Calculated properties

intermetallic Th2Tl (I4/mcm, No. 140); DFT (r2SCAN); shear modulus G: 28.2 GPa; E-modulus: 74.6 GPa; Poisson's ratio: 0.32; theoretical density: 11.8 g/cm^3; B: 70.4 GPa; universal anisotropy index A^U: 0.25
titanium silver boride (TiAgB) (R3m, No. 160); DFT (r2SCAN); shear modulus G: 72.1 GPa; E-modulus: 184 GPa; Poisson's ratio: 0.28; theoretical density: 7.02 g/cm^3; B: 137 GPa; universal anisotropy index A^U: 1.4
tantalum sulfide (Ta3S4) (P63/m, No. 176); DFT (r2SCAN); shear modulus G: 57.2 GPa; E-modulus: 145 GPa; Poisson's ratio: 0.26; theoretical density: 8.30 g/cm^3; B: 97.7 GPa; universal anisotropy index A^U: 0.55
intermetallic La6GaSn (P4/mmm, No. 123); DFT (r2SCAN); shear modulus G: 23.1 GPa; E-modulus: 58.5 GPa; Poisson's ratio: 0.27; theoretical density: 6.79 g/cm^3; B: 41.7 GPa; universal anisotropy index A^U: 0.31